DFT results

| compound | method | minimum distance across the interface d_min [Å] | dipole-induced potential shift at the interface [eV] |
|---|---|---|---|
| P42/mnm MoO2(101) on Imma NiFe2O4(011) [spinel (111)] | r²SCAN+rVV10 | 1.89 | -1.83 |